Simulation summary

With PBEsol ΔSCF on r2SCAN geometries, we obtain for a Hf atom (bonded to 1 N at 2.06 Å and 5 O at 2.09 to 2.41 Å; bonded to the added N; 2.9 Å into the monoclinic HfO2(001) from the electrode's outer plane) at N on O's site (1.7 Å into the monoclinic HfO2(001) from the electrode's outer plane) in a stack of Ti₃AlC–monoclinic HfO₂–Ti₃AlC junction with all three layers (001)-oriented (remark: atoms' shifts narrowly missed their lab check; one small model of the interface; atoms move off their sites; the stack's own moments are left out; a final state screened by an electron from the metal, up to 1 eV under the poorly screened one; the oxide's binding energies are probably too high) a Hf 4f chemical shift with respect to HfF₄ vapour (solid's binding energy from the Fermi level, vapour's from the vacuum level) of -8.92 eV.